r2SCAN predicts that a neutral Zr self-interstitial in Mo$_{2}$Zr$_{2}$C$_{3}$ in R3m, rhombohedral (28-atom supercell, referenced to the pure elements) has a formation enthalpy of 4.00 eV.
PET-OMat-S (machine-learned potential) predicts that a neutral vacant Sn site in Sn$_{3}$NiIr$_{2}$Sc$_{3}$ in P31m, trigonal (27-atom supercell, referenced to the pure elements) has a formation enthalpy of 2.38 eV.
HSE06 gives a neutral vacant O site in PtCeBa$_{2}$O$_{6}$ in Fm$\bar{3}$m, cubic (40-atom supercell, referenced to the pure elements) (remark: doubtful: it includes the strain energy of another functional's geometry) a formation enthalpy of 2.89 eV.
PBEsol gives a neutral Cl interstitial in NaMoCl6 in R-3 (32-atom cell, from the pure elements) a formation enthalpy of 0.52 eV.